Within transition-state theory on HSE06-D3(BJ)//r²SCAN+rVV10, RuO4 adsorbed on a-SiO2 with a Si-CH3 coverage of 4.1 nm⁻² (surface cell area 1.45 nm²) (remark: not checked against measurements; a lower, reacted state exists; one patch of a glass that a learned potential made; the slab may have a lower form) is found to have an Arrhenius activation energy E_a,des for desorption of the intact molecule, T = 250 °C of 0.54 eV, a base-10 logarithm of the rate constant for desorption of the intact molecule in s⁻¹ at 150 °C of 8.8, a base-10 logarithm of the rate constant for desorption of the intact molecule in s⁻¹ at 250 °C of 10.1, a base-10 logarithm of the rate constant for desorption of the intact molecule in s⁻¹ at 350 °C of 10.9 and a base-10 logarithm of the rate constant for desorption of the intact molecule in s⁻¹ at 450 °C of 11.5.

MoOF4 adsorbed on a full inhibitor layer of (dimethylamino)trimethylsilane (bound by SiMe3(NMe2) → SiC5H14N* + ½ H2; 2.0 per nm²) on bare Mo(110) (1.54 nm² cell) was studied in transition-state theory on rev-vdW-DF2//r²SCAN+rVV10 (remark: not checked against measurements; the inhibitors move aside, over an unknown barrier; with estimated vibrations), where its Arrhenius activation energy E_a,des for desorption of the intact molecule, T = 400 °C equals 2.84 eV, its base-10 logarithm of the rate constant for desorption of the intact molecule in s⁻¹ at 250 °C equals -10.2, its base-10 logarithm of the rate constant for desorption of the intact molecule in s⁻¹ at 400 °C equals -4.1 and its base-10 logarithm of the rate constant for desorption of the intact molecule in s⁻¹ at 550 °C equals -0.2.

Within transition-state theory on r²SCAN+rVV10, (1,3-cyclohexadiene)(p-cymene)ruthenium adsorbed on a full inhibitor layer of acetylacetone (enol) (bound by Hacac + NH2* → C5H7O2* + NH3; 3.4 per nm²), less one molecule per cell, on amorphous Si3N4 film surface with NH2 and NH site densities of 4.3 and 4.3 nm⁻², respectively (surface cell area 1.16 nm²) (remark: not checked against measurements; crowded by its periodic images; one patch of a glass that a learned potential made; the slab has a lower form; with estimated vibrations) is found to have an Arrhenius activation energy E_a,des for desorption of the intact molecule, T = 250 °C of 0.76 eV, a log10 A (s⁻¹), molecular desorption, 250 °C of 18.9, a base-10 logarithm of the rate constant for desorption of the intact molecule in s⁻¹ at 150 °C of 9.9, a base-10 logarithm of the rate constant for desorption of the intact molecule in s⁻¹ at 250 °C of 11.6 and a base-10 logarithm of the rate constant for desorption of the intact molecule in s⁻¹ at 350 °C of 12.8.

RuO4 adsorbed on a full inhibitor layer of butanethiol (bound by BuSH → C4H9S* + ½ H2; 5.6 per nm²), less one molecule per cell, on bare TiN(100) surface (surface cell area 1.78 nm²) was studied in transition-state theory on rev-vdW-DF2//r²SCAN+rVV10 (remark: not checked against measurements; its electronic state is in doubt; the adsorbed precursor is ionized, so this holds only at about one per cell; the reference layer relaxed to a lower form; with estimated vibrations), where its Arrhenius activation energy E_a,des for desorption of the intact molecule, T = 250 °C equals 0.57 eV, its base-10 logarithm of the rate constant for desorption of the intact molecule in s⁻¹ at 150 °C equals 8.6, its base-10 logarithm of the rate constant for desorption of the intact molecule in s⁻¹ at 250 °C equals 9.9 and its base-10 logarithm of the rate constant for desorption of the intact molecule in s⁻¹ at 350 °C equals 10.8.

Si3H8 adsorbed on OH-terminated amorphous Al2O3 (7.2 OH nm⁻²) (surface cell area 1.11 nm²) was studied in transition-state theory on rev-vdW-DF2//r²SCAN+rVV10 (remark: not checked against measurements; includes a surface proton's move; one patch of a glass that a learned potential made; the slab has a lower form), where its Arrhenius activation energy E_a,des for desorption of the intact molecule, T = 250 °C equals 0.61 eV, its base-10 logarithm of the rate constant for desorption of the intact molecule in s⁻¹ at 150 °C equals 10.0, its base-10 logarithm of the rate constant for desorption of the intact molecule in s⁻¹ at 250 °C equals 11.4, its base-10 logarithm of the rate constant for desorption of the intact molecule in s⁻¹ at 350 °C equals 12.3 and its base-10 logarithm of the rate constant for desorption of the intact molecule in s⁻¹ at 450 °C equals 13.0.

Within transition-state theory on optB88-vdW//r²SCAN+rVV10, RuO4 adsorbed on bare (111) face of iridium (surface cell area 1.02 nm²) (remark: not checked against measurements; a lower, reacted state exists) is found to have an Arrhenius activation energy E_a,des for desorption of the intact molecule, T = 250 °C of 2.76 eV, a base-10 logarithm of the rate constant for desorption of the intact molecule in s⁻¹ at 150 °C of -15.4, a base-10 logarithm of the rate constant for desorption of the intact molecule in s⁻¹ at 250 °C of -9.1, a base-10 logarithm of the rate constant for desorption of the intact molecule in s⁻¹ at 350 °C of -4.9 and a base-10 logarithm of the rate constant for desorption of the intact molecule in s⁻¹ at 450 °C of -1.8.

Within transition-state theory on r²SCAN+rVV10, dichlorobis(cyclopentadienyl)hafnium adsorbed on hydroxylated ZrO2(-111) in the monoclinic phase, with 4.5 bridging OH/nm² (surface cell area 1.33 nm²) (remark: not checked against measurements; includes a rearrangement of the surface) is found to have an Arrhenius activation energy E_a,des for desorption of the intact molecule, T = 250 °C of 1.50 eV, a log10 A (s⁻¹), molecular desorption, 250 °C of 18.2, a base-10 logarithm of the rate constant for desorption of the intact molecule in s⁻¹ at 150 °C of 0.3, a base-10 logarithm of the rate constant for desorption of the intact molecule in s⁻¹ at 250 °C of 3.8, a base-10 logarithm of the rate constant for desorption of the intact molecule in s⁻¹ at 350 °C of 6.1 and a base-10 logarithm of the rate constant for desorption of the intact molecule in s⁻¹ at 450 °C of 7.7.

Within transition-state theory on r²SCAN+rVV10, MoCl5 adsorbed on a full inhibitor layer of acetic acid (bound by AcOH → C2H3O2* + ½ H2; 7.4 per nm²) on bare W(110) (1.48 nm² cell) (remark: not checked against measurements; each molecule is taken to wait as the bound ion; the adsorbed precursor is ionized, so this holds only at about one per cell; with estimated vibrations) is found to have an Arrhenius activation energy E_a,des for desorption of the intact molecule, T = 400 °C of 1.69 eV, a log10 A (s⁻¹), molecular desorption, 400 °C of 16.8, a base-10 logarithm of the rate constant for desorption of the intact molecule in s⁻¹ at 250 °C of 0.5, a base-10 logarithm of the rate constant for desorption of the intact molecule in s⁻¹ at 400 °C of 4.2 and a base-10 logarithm of the rate constant for desorption of the intact molecule in s⁻¹ at 550 °C of 6.5.

Within transition-state theory on r²SCAN+rVV10, tetrakis(dimethylamido)hafnium adsorbed on bare CoSi2(111), ending in a Si-Co-Si trilayer (1.10 nm² cell) (remark: not checked against measurements) is found to have an Arrhenius activation energy E_a,des for desorption of the intact molecule, T = 250 °C of 3.69 eV, a log10 A (s⁻¹), molecular desorption, 250 °C of 24.9, a base-10 logarithm of the rate constant for desorption of the intact molecule in s⁻¹ at 150 °C of -19.0, a base-10 logarithm of the rate constant for desorption of the intact molecule in s⁻¹ at 250 °C of -10.6, a base-10 logarithm of the rate constant for desorption of the intact molecule in s⁻¹ at 350 °C of -4.9 and a base-10 logarithm of the rate constant for desorption of the intact molecule in s⁻¹ at 450 °C of -0.9.

H2O adsorbed on a full inhibitor layer of acetic acid (bound by AcOH + OH* → C2H3O2* + H2O; 3.9 per nm²) on OH-terminated amorphous Ta2O5 (4.7 OH nm⁻²) (surface cell area 1.27 nm²) was studied in transition-state theory on r²SCAN+rVV10 (remark: this method missed its lab check on layers' densities and losses; includes a rearrangement of the surface; one patch of a glass that a learned potential made; the reference surface relaxed to a lower form; the slab has a lower form), where its Arrhenius activation energy E_a,des for desorption of the intact molecule, T = 250 °C equals 1.03 eV, its log10 A (s⁻¹), molecular desorption, 250 °C equals 17.3, its base-10 logarithm of the rate constant for desorption of the intact molecule in s⁻¹ at 150 °C equals 5.0, its base-10 logarithm of the rate constant for desorption of the intact molecule in s⁻¹ at 250 °C equals 7.4, its base-10 logarithm of the rate constant for desorption of the intact molecule in s⁻¹ at 350 °C equals 9.0 and its base-10 logarithm of the rate constant for desorption of the intact molecule in s⁻¹ at 450 °C equals 10.1.

HfCl4 adsorbed on a full inhibitor layer of aniline (bound by aniline → C6H6N* + ½ H2; 3.9 per nm²) on bare (100) face of copper (surface cell area 1.01 nm²) was studied in transition-state theory on r²SCAN+rVV10 (remark: not checked against measurements; with estimated vibrations), where its Arrhenius activation energy E_a,des for desorption of the intact molecule, T = 250 °C equals 0.52 eV, its log10 A (s⁻¹), molecular desorption, 250 °C equals 16.5, its base-10 logarithm of the rate constant for desorption of the intact molecule in s⁻¹ at 150 °C equals 10.2, its base-10 logarithm of the rate constant for desorption of the intact molecule in s⁻¹ at 250 °C equals 11.4 and its base-10 logarithm of the rate constant for desorption of the intact molecule in s⁻¹ at 350 °C equals 12.2.

Within transition-state theory on optB88-vdW//r²SCAN+rVV10, bis(ethylcyclopentadienyl)ruthenium adsorbed on a full inhibitor layer of acetylacetone (enol) (bound by Hacac → C5H7O2* + ½ H2; 2.7 per nm²), less one molecule per cell, on bare (0001) face of cobalt (surface cell area 1.47 nm²) (remark: not checked against measurements; with estimated vibrations) is found to have an Arrhenius activation energy E_a,des for desorption of the intact molecule, T = 250 °C of 1.04 eV, a base-10 logarithm of the rate constant for desorption of the intact molecule in s⁻¹ at 150 °C of 5.9, a base-10 logarithm of the rate constant for desorption of the intact molecule in s⁻¹ at 250 °C of 8.3 and a base-10 logarithm of the rate constant for desorption of the intact molecule in s⁻¹ at 350 °C of 9.9.

Within transition-state theory on optB88-vdW//r²SCAN+rVV10, butanethiol adsorbed on Si(100)(2×1) saturated with one OH/H pair per dimer (all OH on one side of the row) (surface cell area 1.18 nm²) (remark: not checked against measurements) is found to have an Arrhenius activation energy E_a,des for desorption of the intact molecule, T = 250 °C of 0.66 eV, a base-10 logarithm of the rate constant for desorption of the intact molecule in s⁻¹ at 150 °C of 9.9, a base-10 logarithm of the rate constant for desorption of the intact molecule in s⁻¹ at 250 °C of 11.4, a base-10 logarithm of the rate constant for desorption of the intact molecule in s⁻¹ at 350 °C of 12.4 and a base-10 logarithm of the rate constant for desorption of the intact molecule in s⁻¹ at 450 °C of 13.1.

Within transition-state theory on HSE06-D3(BJ)//r²SCAN+rVV10, butanethiol adsorbed on bare amorphous HfO2 surface (surface cell area 1.19 nm²) (remark: not checked against measurements; one patch of a glass that a learned potential made) is found to have an Arrhenius activation energy E_a,des for desorption of the intact molecule, T = 250 °C of 1.72 eV, a base-10 logarithm of the rate constant for desorption of the intact molecule in s⁻¹ at 150 °C of -2.3, a base-10 logarithm of the rate constant for desorption of the intact molecule in s⁻¹ at 250 °C of 1.7, a base-10 logarithm of the rate constant for desorption of the intact molecule in s⁻¹ at 350 °C of 4.3 and a base-10 logarithm of the rate constant for desorption of the intact molecule in s⁻¹ at 450 °C of 6.2.

Within transition-state theory on r²SCAN+rVV10, RuO4 adsorbed on OH-passivated 4H-SiC(0001) (one Si–OH bond per topmost Si) (surface cell area 0.98 nm²) (remark: not checked against measurements; an electron probably moves on adsorption; on the hexagonally stacked one of this polytype's two terraces) is found to have an Arrhenius activation energy E_a,des for desorption of the intact molecule, T = 250 °C of 0.28 eV, a log10 A (s⁻¹), molecular desorption, 250 °C of 15.2, a base-10 logarithm of the rate constant for desorption of the intact molecule in s⁻¹ at 150 °C of 11.8, a base-10 logarithm of the rate constant for desorption of the intact molecule in s⁻¹ at 250 °C of 12.4, a base-10 logarithm of the rate constant for desorption of the intact molecule in s⁻¹ at 350 °C of 12.9 and a base-10 logarithm of the rate constant for desorption of the intact molecule in s⁻¹ at 450 °C of 13.1.

Tetrakis(dimethylamido)molybdenum adsorbed on clean (001) surface of C54-TiSi2 (surface cell area 1.57 nm²) was studied in transition-state theory on r²SCAN+rVV10 (remark: not checked against measurements; the slab has a lower form), where its Arrhenius activation energy E_a,des for desorption of the intact molecule, T = 250 °C equals 4.47 eV, its log10 A (s⁻¹), molecular desorption, 250 °C equals 24.1, its base-10 logarithm of the rate constant for desorption of the intact molecule in s⁻¹ at 150 °C equals -29.1, its base-10 logarithm of the rate constant for desorption of the intact molecule in s⁻¹ at 250 °C equals -18.9, its base-10 logarithm of the rate constant for desorption of the intact molecule in s⁻¹ at 350 °C equals -12.0 and its base-10 logarithm of the rate constant for desorption of the intact molecule in s⁻¹ at 450 °C equals -7.1.